Relaxed structures from a DFT study of an N vacancy near the interface of pseudomorphic Al0.25Ga0.75N on GaN(0001)

They can include metastable forms and reference structures, such as a clean host or a free molecule. Learned potentials proposed many of the starting structures, and made any amorphous part.

A reaction's end (Al20Ga140H2N159, charge +1), relaxed in r2SCAN:
321
Lattice="12.7344 0 0 0 11.0283 0 0 0 25.7721" pbc="T T T"
N 3.185 1.808 0.639
N 12.707 7.368 0.639
N 6.366 1.839 0.711
N 9.549 1.839 0.668
N 12.73 1.824 0.696
N 1.589 4.594 0.736
N 4.794 4.598 0.69
N 7.957 4.594 0.711
N 11.128 4.6 0.697
N 6.362 7.349 0.667
N 3.195 7.365 0.689
N 9.542 7.355 0.71
N 1.589 10.103 0.707
N 4.775 10.104 0.709
N 7.956 10.107 0.712
N 11.132 10.111 0.71
Ga 3.228 3.634 1.245
Ga 1.575 6.492 1.245
Ga 1.594 0.914 1.324
Ga 4.777 0.911 1.33
Ga 7.963 0.919 1.334
Ga 11.129 0.918 1.335
Ga 6.375 3.673 1.342
Ga 9.543 3.669 1.336
Ga 12.692 3.653 1.278
Ga 4.777 6.435 1.328
Ga 7.949 6.435 1.334
Ga 11.136 6.44 1.326
Ga 3.184 9.196 1.339
Ga 6.366 9.18 1.334
Ga 9.544 9.19 1.346
Ga 12.723 9.193 1.329
N 3.214 3.63 3.211
N 1.564 6.483 3.212
N 1.59 0.919 3.286
N 4.774 0.913 3.292
N 7.962 0.918 3.293
N 11.146 0.928 3.295
N 6.371 3.671 3.301
N 9.557 3.677 3.296
N 12.717 3.668 3.27
N 4.759 6.424 3.295
N 7.949 6.432 3.294
N 11.136 6.435 3.287
N 3.177 9.192 3.298
N 6.362 9.181 3.294
N 9.549 9.192 3.301
N 12.727 9.192 3.29
Ga 1.603 4.602 3.433
Ga 0.006 1.834 3.94
Ga 3.182 1.821 3.92
Ga 6.37 1.83 3.931
Ga 9.551 1.839 3.936
Ga 4.783 4.577 3.922
Ga 7.964 4.595 3.934
Ga 11.139 4.606 3.941
Ga 6.358 7.346 3.934
Ga 3.17 7.363 3.923
Ga 9.541 7.354 3.929
Ga 12.714 7.359 3.92
Ga 1.583 10.109 3.928
Ga 4.776 10.104 3.93
Ga 7.954 10.107 3.931
Ga 11.137 10.116 3.931
H 2.892 5.341 4.802
H 2.35 5.03 5.259
N 3.176 1.837 5.882
N 6.366 1.832 5.888
N 9.554 1.841 5.888
N 0.021 1.882 5.891
N 4.747 4.565 5.902
N 7.965 4.592 5.89
N 11.184 4.596 5.891
N 3.137 7.335 5.902
N 6.346 7.34 5.89
N 12.725 7.348 5.882
N 9.545 7.354 5.886
N 1.585 10.112 5.886
N 4.764 10.099 5.887
N 7.953 10.106 5.887
N 11.145 10.124 5.888
Ga 1.581 0.918 6.534
Ga 4.785 0.906 6.531
Ga 7.963 0.916 6.529
Ga 11.154 0.946 6.53
Ga 6.378 3.666 6.536
Ga 9.575 3.676 6.53
Ga 0.123 3.753 6.542
Ga 4.757 6.423 6.537
Ga 7.952 6.432 6.528
Ga 11.127 6.43 6.532
Ga 3.171 9.192 6.538
Ga 6.363 9.183 6.528
Ga 9.549 9.196 6.528
Ga 12.726 9.205 6.531
Ga 3.213 3.606 6.629
Ga 1.537 6.481 6.627
N 1.592 0.917 8.484
N 4.773 0.918 8.481
N 7.959 0.92 8.48
N 11.147 0.924 8.479
N 0.007 3.681 8.505
N 3.187 3.669 8.538
N 6.368 3.676 8.487
N 9.556 3.679 8.479
N 1.585 6.439 8.538
N 4.769 6.43 8.486
N 7.956 6.433 8.479
N 11.139 6.435 8.482
N 3.18 9.19 8.488
N 6.365 9.189 8.479
N 9.55 9.192 8.481
N 12.732 9.189 8.481
Ga 0 1.839 9.129
Ga 6.369 1.835 9.127
Ga 9.552 1.84 9.121
Ga 4.791 4.602 9.148
Ga 7.965 4.596 9.123
Ga 11.142 4.597 9.128
Ga 3.194 7.359 9.148
Ga 6.368 7.353 9.122
Ga 9.545 7.354 9.124
Ga 12.71 7.363 9.15
Ga 1.586 10.108 9.131
Ga 4.778 10.108 9.127
Ga 7.957 10.111 9.122
Ga 11.139 10.116 9.123
Ga 3.182 1.814 9.151
Ga 1.585 4.592 9.164
N 0.001 1.836 11.08
N 3.183 1.834 11.088
N 6.366 1.835 11.077
N 9.55 1.839 11.069
N 1.596 4.598 11.101
N 4.775 4.597 11.09
N 7.962 4.596 11.075
N 11.14 4.598 11.08
N 3.184 7.351 11.09
N 6.365 7.352 11.07
N 9.549 7.35 11.075
N 12.729 7.355 11.087
N 1.587 10.11 11.08
N 4.777 10.11 11.077
N 7.955 10.111 11.074
N 11.143 10.112 11.074
Ga 1.589 0.918 11.73
Ga 4.777 0.917 11.728
Ga 7.961 0.919 11.718
Ga 11.139 0.921 11.72
Ga 3.186 3.673 11.733
Ga 6.372 3.674 11.714
Ga 9.55 3.674 11.72
Ga 12.73 3.675 11.717
Ga 1.588 6.438 11.733
Ga 4.779 6.436 11.73
Ga 7.956 6.434 11.719
Ga 11.137 6.433 11.727
Ga 3.183 9.194 11.716
Ga 6.367 9.188 11.72
Ga 9.549 9.191 11.707
Ga 12.73 9.193 11.728
N 1.621 0.937 13.682
N 4.745 0.936 13.68
N 7.989 0.937 13.674
N 11.11 0.937 13.676
N 3.184 3.64 13.684
N 9.549 3.64 13.675
N 6.367 3.676 13.655
N 12.732 3.676 13.659
N 1.559 6.452 13.684
N 4.806 6.451 13.682
N 7.926 6.451 13.675
N 11.171 6.451 13.68
N 3.182 9.191 13.657
N 6.366 9.154 13.675
N 9.549 9.19 13.65
N 12.732 9.156 13.68
Al 3.183 1.837 14.287
Ga 6.368 1.838 14.297
Al 9.549 1.838 14.281
Ga 12.732 1.838 14.299
Ga 1.59 4.595 14.299
Ga 4.776 4.595 14.299
Ga 7.959 4.595 14.295
Ga 11.14 4.595 14.298
Ga 3.183 7.354 14.3
Al 6.367 7.353 14.284
Ga 9.548 7.354 14.295
Al 12.731 7.353 14.286
Ga 1.59 10.109 14.3
Ga 4.775 10.108 14.298
Ga 7.958 10.109 14.293
Ga 11.139 10.11 14.296
N 3.182 1.838 16.177
N 9.549 1.838 16.173
N 6.366 1.873 16.249
N 7.927 4.577 16.248
N 6.366 7.352 16.174
N 9.549 7.388 16.248
N 12.732 7.352 16.177
N 7.988 10.091 16.246
N 11.109 10.091 16.249
N 12.732 1.874 16.251
N 1.559 4.577 16.252
N 4.805 4.577 16.252
N 11.171 4.577 16.251
N 3.182 7.388 16.252
N 1.621 10.091 16.252
N 4.743 10.091 16.25
Al 6.366 3.676 16.849
Al 3.182 9.19 16.85
Al 9.548 9.19 16.848
Ga 1.596 0.923 16.854
Ga 4.768 0.922 16.853
Ga 7.964 0.922 16.852
Ga 11.134 0.923 16.853
Ga 3.182 3.669 16.854
Ga 9.549 3.668 16.853
Al 12.732 3.676 16.85
Ga 1.583 6.437 16.854
Ga 4.781 6.437 16.854
Ga 7.951 6.436 16.852
Ga 11.146 6.437 16.854
Ga 6.367 9.183 16.852
Ga 12.731 9.183 16.853
N 6.365 3.676 18.739
N 12.732 3.676 18.741
N 3.182 9.189 18.74
N 9.547 9.19 18.738
N 1.623 0.939 18.81
N 4.741 0.938 18.809
N 7.99 0.937 18.807
N 11.107 0.938 18.808
N 3.181 3.638 18.811
N 9.548 3.637 18.808
N 1.556 6.451 18.811
N 4.806 6.452 18.81
N 7.924 6.452 18.807
N 11.173 6.452 18.81
N 6.366 9.152 18.807
N 12.731 9.152 18.809
Al 3.182 1.838 19.41
Ga 6.367 1.844 19.408
Al 9.548 1.837 19.408
Ga 12.731 1.844 19.41
Ga 1.584 4.591 19.411
Ga 4.78 4.591 19.41
Ga 7.952 4.592 19.409
Ga 11.145 4.591 19.41
Ga 3.181 7.358 19.41
Al 6.366 7.352 19.408
Ga 9.547 7.359 19.409
Al 12.732 7.352 19.41
Ga 1.595 10.105 19.407
Ga 4.769 10.105 19.408
Ga 7.963 10.106 19.41
Ga 11.133 10.106 19.408
N 3.183 1.838 21.301
N 9.547 1.837 21.298
N 6.367 7.353 21.297
N 12.732 7.352 21.3
N 6.367 1.875 21.366
N 12.73 1.876 21.37
N 1.556 4.575 21.373
N 4.806 4.574 21.37
N 7.924 4.577 21.367
N 11.173 4.575 21.37
N 3.181 7.389 21.37
N 9.546 7.391 21.367
N 1.622 10.089 21.364
N 4.742 10.088 21.366
N 7.989 10.09 21.369
N 11.105 10.09 21.367
Ga 1.595 0.92 21.96
Ga 4.771 0.92 21.962
Ga 7.963 0.921 21.969
Ga 11.13 0.921 21.965
Ga 3.182 3.668 21.967
Al 6.368 3.674 21.966
Ga 9.546 3.667 21.965
Al 12.731 3.675 21.97
Ga 1.582 6.437 21.967
Ga 4.782 6.438 21.961
Ga 7.95 6.436 21.968
Ga 11.142 6.437 21.961
Al 3.182 9.192 21.964
Ga 6.366 9.182 21.968
Al 9.547 9.19 21.969
Ga 12.73 9.186 21.962
N 1.622 0.934 23.919
N 4.744 0.935 23.921
N 7.992 0.938 23.929
N 11.101 0.938 23.924
N 3.182 3.634 23.934
N 9.545 3.633 23.925
N 6.37 3.672 23.86
N 12.731 3.675 23.87
N 1.553 6.454 23.934
N 4.812 6.455 23.919
N 7.92 6.451 23.928
N 11.168 6.454 23.919
N 6.366 9.148 23.928
N 3.182 9.195 23.859
N 9.546 9.19 23.865
N 12.729 9.155 23.92
Al 3.184 1.823 24.514
Ga 6.367 1.84 24.524
Al 9.547 1.837 24.536
Ga 12.73 1.831 24.509
Ga 1.585 4.592 24.517
Ga 4.789 4.596 24.506
Ga 7.954 4.592 24.525
Ga 11.134 4.597 24.51
Ga 3.191 7.363 24.505
Al 6.367 7.352 24.535
Ga 9.543 7.357 24.525
Al 12.719 7.36 24.514
Ga 1.591 10.104 24.52
Ga 4.773 10.105 24.523
Ga 7.959 10.107 24.527
Ga 11.132 10.108 24.524

A reaction's end (Al20Ga140H2N159, charge +1), relaxed in r2SCAN:
321
Lattice="12.7344 0 0 0 11.0283 0 0 0 25.7721" pbc="T T T"
N 3.187 1.818 0.646
N 6.366 1.842 0.709
N 9.549 1.84 0.664
N 12.729 1.821 0.69
N 1.589 4.594 0.736
N 4.8 4.606 0.683
N 7.956 4.597 0.707
N 11.119 4.607 0.682
N 3.194 7.365 0.696
N 6.369 7.356 0.663
N 9.547 7.358 0.708
N 12.721 7.364 0.651
N 1.592 10.108 0.713
N 4.775 10.107 0.71
N 7.959 10.111 0.711
N 11.137 10.107 0.71
Ga 3.235 3.649 1.245
Ga 1.595 0.922 1.329
Ga 4.777 0.915 1.33
Ga 7.962 0.922 1.332
Ga 11.128 0.915 1.329
Ga 6.375 3.677 1.34
Ga 9.54 3.671 1.328
Ga 12.68 3.654 1.258
Ga 4.786 6.442 1.325
Ga 7.953 6.438 1.33
Ga 11.139 6.442 1.325
Ga 1.585 6.483 1.265
Ga 3.186 9.198 1.346
Ga 6.369 9.186 1.333
Ga 9.546 9.192 1.345
Ga 12.729 9.192 1.335
N 3.233 3.667 3.212
N 12.682 3.671 3.22
N 1.592 0.933 3.295
N 4.775 0.918 3.293
N 7.959 0.921 3.291
N 11.136 0.918 3.292
N 6.368 3.677 3.298
N 9.547 3.675 3.291
N 4.776 6.438 3.286
N 7.956 6.436 3.29
N 11.143 6.438 3.286
N 1.589 6.457 3.261
N 0.002 9.184 3.296
N 3.179 9.186 3.303
N 6.365 9.19 3.292
N 9.55 9.193 3.3
Ga 1.592 4.587 3.434
Ga 3.2 1.838 3.927
Ga 6.37 1.837 3.93
Ga 9.546 1.838 3.934
Ga 12.716 1.837 3.922
Ga 4.785 4.606 3.916
Ga 7.959 4.599 3.927
Ga 11.129 4.606 3.916
Ga 3.191 7.35 3.94
Ga 6.369 7.357 3.931
Ga 9.546 7.356 3.928
Ga 12.725 7.35 3.943
Ga 1.59 10.113 3.932
Ga 4.775 10.106 3.933
Ga 7.957 10.111 3.93
Ga 11.142 10.105 3.933
H 1.588 3.082 4.802
H 1.592 3.707 5.256
N 6.364 1.837 5.887
N 9.552 1.836 5.889
N 3.19 1.877 5.904
N 12.725 1.875 5.902
N 4.768 4.602 5.88
N 7.958 4.598 5.884
N 11.146 4.603 5.879
N 0.025 7.316 5.893
N 3.156 7.317 5.891
N 6.363 7.354 5.886
N 9.552 7.353 5.884
N 1.59 10.122 5.888
N 4.761 10.105 5.889
N 7.957 10.11 5.886
N 11.156 10.103 5.889
Ga 1.591 0.93 6.537
Ga 4.778 0.914 6.536
Ga 7.957 0.916 6.529
Ga 11.138 0.912 6.536
Ga 6.375 3.671 6.53
Ga 9.54 3.671 6.53
Ga 1.592 6.287 6.54
Ga 4.772 6.444 6.531
Ga 7.958 6.438 6.528
Ga 11.142 6.444 6.532
Ga 0.015 9.172 6.53
Ga 3.167 9.173 6.53
Ga 6.364 9.193 6.527
Ga 9.551 9.192 6.527
Ga 3.249 3.691 6.626
Ga 12.662 3.687 6.627
N 1.591 0.919 8.486
N 4.774 0.916 8.485
N 7.958 0.92 8.48
N 11.142 0.916 8.485
N 3.189 3.674 8.536
N 6.364 3.676 8.482
N 9.552 3.676 8.48
N 12.727 3.674 8.539
N 1.591 6.423 8.501
N 4.775 6.431 8.481
N 7.958 6.432 8.479
N 11.14 6.431 8.481
N 0.001 9.184 8.48
N 3.181 9.184 8.482
N 6.366 9.19 8.478
N 9.549 9.19 8.48
Ga 3.184 1.819 9.145
Ga 6.367 1.835 9.127
Ga 9.549 1.836 9.125
Ga 12.732 1.817 9.147
Ga 7.959 4.597 9.124
Ga 0 7.349 9.125
Ga 3.182 7.348 9.127
Ga 6.368 7.354 9.121
Ga 9.548 7.353 9.124
Ga 1.59 10.103 9.126
Ga 4.775 10.104 9.123
Ga 7.957 10.11 9.122
Ga 11.143 10.103 9.123
Ga 1.592 4.603 9.163
Ga 4.792 4.607 9.151
Ga 11.121 4.607 9.151
N -0.001 1.831 11.089
N 3.183 1.833 11.084
N 6.366 1.835 11.077
N 9.55 1.838 11.072
N 1.593 4.593 11.101
N 4.776 4.597 11.091
N 7.96 4.595 11.075
N 11.136 4.597 11.091
N 3.183 7.347 11.079
N 9.55 7.348 11.075
N 12.733 7.35 11.074
N 6.367 7.351 11.069
N 1.589 10.108 11.076
N 4.777 10.108 11.075
N 7.956 10.11 11.074
N 11.144 10.108 11.075
Ga 1.593 0.914 11.73
Ga 4.776 0.915 11.724
Ga 7.96 0.918 11.719
Ga 11.137 0.915 11.724
Ga 3.186 3.671 11.732
Ga 6.37 3.673 11.715
Ga 9.546 3.672 11.726
Ga 12.73 3.673 11.721
Ga 1.589 6.436 11.728
Ga 4.777 6.438 11.726
Ga 7.956 6.433 11.719
Ga 11.142 6.438 11.727
Ga 3.183 9.188 11.71
Ga 6.367 9.187 11.718
Ga 9.549 9.189 11.707
Ga 12.733 9.186 11.721
N 1.622 0.935 13.682
N 4.744 0.935 13.678
N 7.989 0.936 13.674
N 11.11 0.935 13.678
N 3.184 3.639 13.683
N 9.549 3.639 13.679
N 6.367 3.675 13.656
N 12.732 3.674 13.66
N 7.927 6.45 13.675
N 1.56 6.451 13.681
N 4.806 6.451 13.679
N 11.172 6.451 13.68
N -0.001 9.153 13.676
N 3.182 9.189 13.653
N 6.366 9.153 13.674
N 9.549 9.189 13.65
Al 3.184 1.836 14.286
Ga 6.367 1.837 14.296
Al 9.549 1.836 14.283
Ga 12.732 1.836 14.299
Ga 1.591 4.594 14.299
Ga 4.776 4.595 14.298
Ga 7.958 4.595 14.297
Ga 11.14 4.595 14.298
Al -0.001 7.352 14.285
Ga 3.183 7.353 14.298
Al 6.367 7.352 14.282
Ga 9.549 7.353 14.295
Ga 1.591 10.107 14.297
Ga 4.775 10.107 14.295
Ga 7.958 10.108 14.293
Ga 11.141 10.107 14.295
N 3.183 1.837 16.176
N 9.55 1.837 16.174
N 6.366 1.873 16.249
N 7.927 4.577 16.249
N -0.001 7.352 16.175
N 6.367 7.352 16.173
N 9.55 7.388 16.248
N 4.744 10.09 16.248
N 7.989 10.091 16.246
N 11.111 10.09 16.248
N -0.001 1.873 16.251
N 1.56 4.577 16.251
N 4.806 4.577 16.25
N 11.172 4.577 16.251
N 3.183 7.387 16.25
N 1.622 10.09 16.25
Al 6.366 3.675 16.849
Al 12.733 3.676 16.85
Al 3.183 9.19 16.849
Al 9.549 9.19 16.847
Ga 1.597 0.922 16.854
Ga 4.769 0.921 16.853
Ga 7.964 0.921 16.851
Ga 11.135 0.921 16.853
Ga 3.183 3.668 16.854
Ga 9.549 3.668 16.853
Ga 1.585 6.436 16.854
Ga 4.781 6.437 16.853
Ga 7.952 6.437 16.852
Ga 11.147 6.437 16.853
Ga 6.367 9.183 16.851
Ga 12.733 9.182 16.853
N -0.001 3.676 18.741
N 6.366 3.676 18.739
N 3.183 9.19 18.739
N 9.549 9.191 18.737
N 1.624 0.938 18.81
N 4.741 0.938 18.808
N 7.991 0.937 18.806
N 11.108 0.938 18.808
N 3.182 3.638 18.81
N 9.55 3.638 18.808
N 1.558 6.452 18.81
N 4.807 6.452 18.809
N 7.925 6.452 18.806
N 11.174 6.452 18.81
N 6.366 9.152 18.806
N 12.733 9.152 18.808
Al 3.183 1.838 19.409
Ga 6.367 1.844 19.408
Al 9.549 1.837 19.407
Ga 12.732 1.844 19.41
Ga 1.585 4.592 19.411
Ga 4.78 4.592 19.409
Ga 7.952 4.593 19.407
Ga 11.147 4.592 19.41
Al -0.001 7.352 19.409
Ga 3.182 7.359 19.41
Al 6.367 7.353 19.407
Ga 9.549 7.36 19.408
Ga 1.596 10.105 19.407
Ga 4.769 10.105 19.408
Ga 7.963 10.106 19.409
Ga 11.135 10.105 19.408
N 3.184 1.839 21.3
N 9.548 1.837 21.296
N 0 7.353 21.3
N 6.368 7.354 21.296
N 6.367 1.875 21.366
N 12.732 1.876 21.37
N 1.558 4.577 21.373
N 4.807 4.576 21.37
N 7.925 4.578 21.365
N 11.174 4.576 21.37
N 3.182 7.391 21.37
N 9.548 7.392 21.366
N 1.623 10.09 21.365
N 4.742 10.09 21.367
N 7.99 10.091 21.368
N 11.107 10.09 21.367
Ga 1.597 0.921 21.961
Ga 4.771 0.921 21.963
Ga 7.964 0.922 21.968
Ga 11.132 0.921 21.963
Ga 3.183 3.669 21.967
Al 6.369 3.675 21.963
Ga 9.546 3.667 21.962
Al 12.732 3.676 21.969
Ga 1.584 6.438 21.967
Ga 4.783 6.44 21.96
Ga 7.951 6.437 21.966
Ga 11.145 6.44 21.96
Al 3.183 9.193 21.966
Ga 6.367 9.184 21.967
Al 9.548 9.191 21.969
Ga 12.733 9.186 21.965
N 1.625 0.935 23.919
N 4.744 0.937 23.922
N 7.992 0.939 23.927
N 11.102 0.937 23.922
N 3.184 3.637 23.934
N 9.544 3.634 23.92
N 6.371 3.674 23.857
N 12.732 3.677 23.87
N 1.556 6.455 23.934
N 4.813 6.459 23.919
N 7.923 6.454 23.926
N 11.172 6.459 23.919
N 3.183 9.196 23.861
N 6.367 9.152 23.927
N 9.548 9.192 23.864
N 12.732 9.155 23.924
Al 3.185 1.827 24.517
Ga 6.367 1.842 24.523
Al 9.548 1.838 24.532
Ga 12.731 1.83 24.506
Ga 1.587 4.594 24.517
Ga 4.791 4.6 24.502
Ga 7.954 4.594 24.521
Ga 11.131 4.601 24.502
Ga 3.191 7.364 24.51
Al 6.37 7.356 24.532
Ga 9.546 7.36 24.523
Al 12.725 7.359 24.521
Ga 1.594 10.106 24.525
Ga 4.774 10.108 24.524
Ga 7.961 10.109 24.526
Ga 11.135 10.107 24.524

A reaction's end (Al20Ga140H2N159, charge +1), relaxed in r2SCAN:
321
Lattice="12.7344 0 0 0 11.0283 0 0 0 25.7721" pbc="T T T"
N 3.197 1.807 0.642
N 0.01 1.836 0.714
N 6.378 1.831 0.703
N 9.562 1.833 0.667
N 1.609 4.583 0.715
N 4.808 4.595 0.685
N 7.975 4.591 0.706
N 11.158 4.59 0.716
N 0.009 7.346 0.673
N 3.189 7.346 0.714
N 6.376 7.346 0.663
N 9.559 7.351 0.713
N 1.601 10.1 0.714
N 4.781 10.092 0.709
N 7.968 10.102 0.71
N 11.149 10.106 0.715
Ga 1.606 0.914 1.325
Ga 4.787 0.904 1.319
Ga 7.975 0.915 1.328
Ga 11.146 0.919 1.335
Ga 3.231 3.642 1.256
Ga 0.009 3.669 1.33
Ga 6.388 3.667 1.329
Ga 9.562 3.664 1.329
Ga 1.595 6.431 1.319
Ga 4.79 6.43 1.323
Ga 7.962 6.431 1.329
Ga 11.152 6.433 1.333
Ga 0.006 9.182 1.332
Ga 3.19 9.182 1.345
Ga 6.377 9.176 1.329
Ga 9.557 9.187 1.343
N 3.271 3.619 3.195
N 1.6 0.917 3.292
N 4.797 0.892 3.279
N 7.976 0.914 3.288
N 11.159 0.928 3.3
N 0.03 3.684 3.319
N 6.397 3.663 3.284
N 9.571 3.671 3.288
N 1.594 6.404 3.314
N 4.777 6.426 3.289
N 7.962 6.43 3.289
N 11.146 6.434 3.296
N 0.006 9.181 3.293
N 3.182 9.172 3.308
N 6.376 9.176 3.288
N 9.559 9.191 3.3
Ga 1.692 4.537 3.745
Ga 0.015 1.842 3.934
Ga 3.212 1.805 3.897
Ga 6.382 1.825 3.917
Ga 9.559 1.838 3.929
Ga 4.813 4.584 3.892
Ga 7.977 4.593 3.918
Ga 11.148 4.602 3.926
Ga 3.184 7.334 3.933
Ga 6.371 7.344 3.928
Ga 12.729 7.349 3.932
Ga 9.549 7.355 3.927
Ga 1.593 10.104 3.928
Ga 4.785 10.088 3.921
Ga 7.962 10.105 3.925
Ga 11.148 10.113 3.924
H 2.187 4.233 5.372
N 3.211 1.786 5.86
N 6.369 1.829 5.877
N 9.545 1.85 5.888
N 0.02 1.909 5.902
N 4.817 4.595 5.857
N 7.947 4.606 5.876
N 11.074 4.62 5.883
N 3.126 7.304 5.9
N 6.343 7.346 5.884
N 9.526 7.37 5.885
N 12.675 7.412 5.886
N 1.58 10.123 5.889
N 4.768 10.077 5.88
N 7.948 10.11 5.883
N 11.129 10.148 5.883
Ga 1.595 0.933 6.531
Ga 4.799 0.879 6.52
Ga 7.959 0.914 6.523
Ga 11.133 0.944 6.531
Ga 3.32 3.59 6.474
Ga 6.389 3.665 6.52
Ga 9.504 3.681 6.531
H 0.885 5.009 6.457
Ga 4.759 6.425 6.528
Ga 7.941 6.44 6.523
Ga 11.103 6.458 6.535
Ga 3.168 9.189 6.528
Ga 6.365 9.179 6.525
Ga 9.54 9.206 6.525
Ga 12.705 9.243 6.533
Ga 12.56 3.688 6.631
Ga 1.491 6.585 6.631
N 3.144 3.696 8.404
N 1.579 0.927 8.478
N 4.765 0.925 8.47
N 7.95 0.924 8.476
N 11.132 0.93 8.48
N 6.348 3.679 8.473
N 9.53 3.684 8.483
N 12.693 3.672 8.542
N 4.759 6.439 8.476
N 7.945 6.438 8.476
N 11.128 6.441 8.486
N 1.575 6.472 8.54
N 3.173 9.196 8.479
N 6.357 9.194 8.477
N 9.54 9.198 8.479
N 12.719 9.206 8.484
Ga 3.17 1.844 9.104
Ga 6.359 1.84 9.119
Ga 9.537 1.845 9.124
Ga 12.721 1.825 9.149
Ga 1.566 4.611 9.12
Ga 4.756 4.604 9.106
Ga 7.938 4.603 9.126
Ga 3.187 7.37 9.147
Ga 6.357 7.357 9.119
Ga 9.531 7.362 9.124
Ga 1.581 10.116 9.126
Ga 4.769 10.116 9.121
Ga 7.947 10.116 9.122
Ga 11.126 10.122 9.128
Ga 11.099 4.615 9.158
Ga 12.697 7.379 9.156
N 6.358 1.84 11.068
N 9.541 1.844 11.071
N 12.725 1.836 11.088
N 3.174 1.85 11.051
N 1.585 4.601 11.066
N 4.755 4.598 11.056
N 7.947 4.601 11.074
N 11.123 4.606 11.095
N 3.178 7.357 11.087
N 6.355 7.356 11.066
N 9.538 7.356 11.075
N 12.717 7.362 11.09
N 1.582 10.116 11.075
N 4.768 10.117 11.071
N 7.946 10.115 11.072
N 11.134 10.118 11.077
Ga 1.589 0.925 11.72
Ga 4.764 0.927 11.711
Ga 7.95 0.923 11.718
Ga 11.128 0.924 11.727
Ga 3.172 3.68 11.718
Ga 6.353 3.679 11.701
Ga 9.533 3.677 11.727
Ga 12.723 3.681 11.71
Ga 1.58 6.44 11.72
Ga 4.769 6.435 11.719
Ga 7.945 6.439 11.719
Ga 11.126 6.444 11.735
Ga 3.176 9.199 11.714
Ga 6.357 9.193 11.717
Ga 9.539 9.196 11.709
Ga 12.724 9.201 11.728
N 6.357 3.68 13.644
N 1.619 0.941 13.672
N 4.736 0.941 13.667
N 7.982 0.94 13.672
N 11.104 0.94 13.678
N 3.176 3.643 13.67
N 9.541 3.643 13.678
N 12.728 3.68 13.65
N 1.554 6.453 13.673
N 4.8 6.451 13.671
N 7.92 6.454 13.673
N 11.165 6.456 13.683
N 3.177 9.194 13.653
N 6.359 9.157 13.671
N 9.544 9.194 13.651
N 12.728 9.161 13.679
Al 3.179 1.842 14.281
Ga 6.36 1.842 14.291
Al 9.543 1.84 14.284
Ga 12.729 1.842 14.294
Ga 1.585 4.598 14.296
Ga 4.769 4.597 14.294
Ga 7.949 4.598 14.294
Ga 11.135 4.598 14.297
Ga 3.178 7.355 14.293
Al 6.36 7.355 14.28
Ga 9.541 7.357 14.298
Al 12.728 7.356 14.284
Ga 1.587 10.114 14.298
Ga 4.769 10.113 14.293
Ga 7.952 10.112 14.293
Ga 11.134 10.112 14.298
N 3.181 1.84 16.171
N 9.547 1.839 16.173
N 6.363 1.875 16.244
N 12.732 1.875 16.247
N 1.558 4.578 16.247
N 4.802 4.578 16.246
N 7.923 4.578 16.246
N 11.17 4.578 16.248
N 3.18 7.389 16.245
N 6.363 7.354 16.17
N 9.546 7.39 16.249
N 12.732 7.354 16.174
N 1.619 10.094 16.248
N 4.741 10.094 16.245
N 7.986 10.093 16.246
N 11.108 10.092 16.249
Al 6.364 3.677 16.848
Al 12.731 3.677 16.849
Al 3.181 9.191 16.847
Al 9.547 9.192 16.85
Ga 1.595 0.924 16.854
Ga 4.766 0.924 16.852
Ga 7.962 0.923 16.852
Ga 11.133 0.924 16.853
Ga 3.18 3.67 16.854
Ga 9.547 3.67 16.853
Ga 1.583 6.438 16.853
Ga 4.778 6.438 16.852
Ga 7.949 6.438 16.853
Ga 11.146 6.438 16.854
Ga 6.364 9.184 16.851
Ga 12.731 9.184 16.854
N 0 3.676 18.739
N 6.367 3.676 18.738
N 3.183 9.189 18.737
N 9.55 9.19 18.74
N 1.625 0.938 18.808
N 4.742 0.937 18.807
N 7.992 0.938 18.806
N 11.11 0.938 18.808
N 3.183 3.637 18.808
N 9.551 3.638 18.808
N 1.558 6.451 18.808
N 4.808 6.452 18.807
N 7.926 6.452 18.807
N 11.175 6.452 18.809
N -0.001 9.151 18.809
N 6.367 9.152 18.806
Ga 0 1.844 19.411
Al 3.184 1.837 19.41
Ga 6.368 1.843 19.409
Al 9.551 1.837 19.41
Ga 1.586 4.591 19.412
Ga 4.782 4.591 19.41
Ga 7.954 4.591 19.41
Ga 11.148 4.592 19.412
Al 0 7.352 19.411
Ga 3.183 7.358 19.41
Al 6.368 7.352 19.409
Ga 9.551 7.358 19.412
Ga 1.597 10.105 19.41
Ga 4.77 10.104 19.409
Ga 7.965 10.105 19.411
Ga 11.137 10.105 19.412
N 3.187 1.835 21.3
N 9.555 1.836 21.299
N 0.003 7.35 21.302
N 6.371 7.35 21.297
N 0.002 1.874 21.37
N 6.372 1.873 21.366
N 1.562 4.574 21.371
N 4.812 4.574 21.369
N 7.931 4.574 21.367
N 11.179 4.574 21.371
N 3.185 7.388 21.369
N 9.555 7.388 21.37
N 1.627 10.087 21.369
N 4.745 10.086 21.367
N 7.995 10.088 21.369
N 11.113 10.088 21.371
Ga 1.599 0.918 21.966
Ga 4.775 0.918 21.964
Ga 7.97 0.92 21.968
Ga 11.139 0.92 21.97
Al 0.003 3.674 21.971
Ga 3.188 3.666 21.967
Al 6.374 3.672 21.965
Ga 9.555 3.666 21.969
Ga 1.588 6.435 21.97
Ga 4.785 6.437 21.965
Ga 7.956 6.435 21.968
Ga 11.152 6.435 21.971
Ga 0.002 9.18 21.971
Al 3.186 9.188 21.97
Ga 6.371 9.18 21.968
Al 9.554 9.188 21.972
N 1.629 0.931 23.924
N 4.751 0.929 23.921
N 8.003 0.935 23.927
N 11.115 0.935 23.93
N 3.193 3.63 23.929
N 9.56 3.632 23.929
N 0.007 3.672 23.868
N 6.38 3.67 23.858
N 1.562 6.449 23.932
N 7.931 6.449 23.928
N 11.183 6.449 23.932
N 4.816 6.454 23.923
N 0.005 9.145 23.933
N 6.374 9.146 23.927
N 3.188 9.185 23.866
N 9.557 9.187 23.867
Ga 0.006 1.837 24.524
Al 3.192 1.822 24.518
Ga 6.376 1.836 24.519
Al 9.559 1.834 24.536
Ga 1.596 4.588 24.52
Ga 4.797 4.593 24.506
Ga 7.966 4.59 24.522
Ga 11.153 4.59 24.526
Al 0.005 7.348 24.538
Al 6.375 7.349 24.533
Ga 3.19 7.352 24.524
Ga 9.556 7.354 24.527
Ga 1.601 10.101 24.526
Ga 4.779 10.099 24.523
Ga 7.969 10.103 24.525
Ga 11.144 10.104 24.528
